- Cs3Bi2F9 (space group P321): r²SCAN mean Bader charge (Cs) 0.93 e, mean Bader charge (Bi) 2.19 e, mean Bader charge (F) -0.80 e
- CsNp(SO4)2 (space group P21/c): r2SCAN+U mean Bader charge (Cs) 0.93 e, mean Bader charge (Np) 2.33 e, mean Bader charge (S) 4.07 e, mean Bader charge (O) -1.42 e
- SrPdSn2Ge (space group I4mm): r²SCAN mean Bader charge (Sr) 1.42 e, mean Bader charge (Pd) -0.92 e, mean Bader charge (Sn) 0.03 e, mean Bader charge (Ge) -0.56 e
- ordered BaGa1.5Al2.5 (space group P-4m2): r²SCAN mean Bader charge (Ba) 1.17 e, mean Bader charge (Ga) -0.85 e, mean Bader charge (Al) 0.04 e
- CuAuBe4 (space group F-43m): r²SCAN mean Bader charge (Cu) -0.16 e, mean Bader charge (Au) -2.25 e, mean Bader charge (Be) 1.45 e
- BaAgAsSe3 (space group C2/m): r2SCAN+rVV10 mean Bader charge (Ag) 0.31 e, mean Bader charge (Ba) 1.49 e, mean Bader charge (As) 0.45 e, mean Bader charge (Se) -0.75 e
- Ca5TaN5 (space group Pbcm): r²SCAN mean Bader charge (Ca) 1.44 e, mean Bader charge (Ta) 2.26 e, mean Bader charge (N) -1.89 e
- FeCoRh2 (space group P4/mmm): r²SCAN mean Bader charge (Fe) 0.68 e, mean Bader charge (Co) 0.41 e, mean Bader charge (Rh) -0.55 e
- NdCu9Al2 (space group I4_1/amd): r²SCAN mean Bader charge (Nd) 1.62 e, mean Bader charge (Cu) -0.53 e, mean Bader charge (Al) 1.57 e
- ordered CaZn2In1.5Ga0.5 (space group P-4m2): r²SCAN mean Bader charge (Ca) 1.40 e, mean Bader charge (Zn) -0.31 e, mean Bader charge (In) -0.41 e, mean Bader charge (Ga) -0.34 e
- Hf3V8In (space group R3m): r²SCAN mean Bader charge (Hf) 1.04 e, mean Bader charge (V) -0.30 e, mean Bader charge (In) -0.75 e
- BaPdPt2 (space group R-3m): r²SCAN mean Bader charge (Ba) 1.27 e, mean Bader charge (Pd) -0.18 e, mean Bader charge (Pt) -0.55 e
- Mn3V(PO4)6 (space group R3): r2SCAN+U mean Bader charge (Mn) 2.17 e, mean Bader charge (V) 2.51 e, mean Bader charge (P) 3.90 e, mean Bader charge (O) -1.35 e
- Sr10Mg5W4MoO30 (space group P-1): r²SCAN mean Bader charge (Sr) 1.64 e, mean Bader charge (Mg) 1.76 e, mean Bader charge (W) 3.13 e, mean Bader charge (Mo) 2.87 e, mean Bader charge (O) -1.35 e
- C2H3CuN4S (space group P2_1/c): r2SCAN+rVV10 mean Bader charge (Cu) 0.65 e, mean Bader charge (C) 0.55 e, mean Bader charge (N) -0.46 e, mean Bader charge (H) 0.08 e, mean Bader charge (S) -0.14 e
- KNaNbBr6 (space group P-31c): r2SCAN+rVV10 mean Bader charge (K) 0.85 e, mean Bader charge (Na) 0.87 e, mean Bader charge (Nb) 2.00 e, mean Bader charge (Br) -0.62 e
- Cs6BaBr8 (space group R-3): r2SCAN+rVV10 mean Bader charge (Cs) 0.84 e, mean Bader charge (Ba) 1.54 e, mean Bader charge (Br) -0.82 e
- La3Mg5 (space group Im-3m): r²SCAN mean Bader charge (La) 0.50 e, mean Bader charge (Mg) -0.30 e
- BaMgAlGe2 (space group I-4m2): r²SCAN mean Bader charge (Ba) 1.25 e, mean Bader charge (Mg) 1.55 e, mean Bader charge (Al) 1.06 e, mean Bader charge (Ge) -1.93 e
- BaPd2GaSn (space group P4/nmm): r²SCAN mean Bader charge (Ba) 1.27 e, mean Bader charge (Pd) -0.82 e, mean Bader charge (Ga) 0.21 e, mean Bader charge (Sn) 0.17 e
- Pd3Bi2Se2 (space group C2/m): r²SCAN mean Bader charge (Pd) -0.17 e, mean Bader charge (Bi) 0.63 e, mean Bader charge (Se) -0.37 e
- La3Pd2Sb4 (space group C2/m): r2SCAN+rVV10 mean Bader charge (La) 1.49 e, mean Bader charge (Pd) -0.63 e, mean Bader charge (Sb) -0.81 e
- Sr2CuO2F (space group R-3m): r²SCAN mean Bader charge (Sr) 1.60 e, mean Bader charge (Cu) 0.44 e, mean Bader charge (O) -1.38 e, mean Bader charge (F) -0.89 e
- AgHfTeO6 (space group C2/c): r²SCAN mean Bader charge (Ag) 1.13 e, mean Bader charge (Hf) 2.72 e, mean Bader charge (Te) 3.42 e, mean Bader charge (O) -1.21 e
- ZnSiO3 (space group Pbca): r²SCAN mean Bader charge (Zn) 1.39 e, mean Bader charge (Si) 3.33 e, mean Bader charge (O) -1.58 e
- LaAgNb2O7 (space group I-4m2): r²SCAN mean Bader charge (Ag) 0.74 e, mean Bader charge (La) 2.20 e, mean Bader charge (Nb) 2.85 e, mean Bader charge (O) -1.23 e
- CsCdZnCl5 (space group C2/c): r2SCAN+rVV10 mean Bader charge (Cs) 0.87 e, mean Bader charge (Cd) 1.24 e, mean Bader charge (Zn) 1.19 e, mean Bader charge (Cl) -0.66 e
- Nb3Ru4Al (space group P4/mmm): r²SCAN mean Bader charge (Nb) 1.19 e, mean Bader charge (Ru) -1.36 e, mean Bader charge (Al) 1.86 e
- Hf4Pd3Pt (space group Pm): r²SCAN mean Bader charge (Hf) 1.70 e, mean Bader charge (Pd) -1.58 e, mean Bader charge (Pt) -2.07 e
- CuScS2 (space group C2/m): r²SCAN mean Bader charge (Cu) 0.52 e, mean Bader charge (Sc) 1.84 e, mean Bader charge (S) -1.18 e
- Tl2LaMnBr8 (space group P-1): r2SCAN+U+rVV10 mean Bader charge (Tl) 0.72 e, mean Bader charge (La) 2.03 e, mean Bader charge (Mn) 1.42 e, mean Bader charge (Br) -0.61 e
- Mo2Ru5GaB2 (space group P4/mbm): r²SCAN mean Bader charge (Mo) 0.90 e, mean Bader charge (Ru) -0.39 e, mean Bader charge (Ga) 0.43 e, mean Bader charge (B) -0.15 e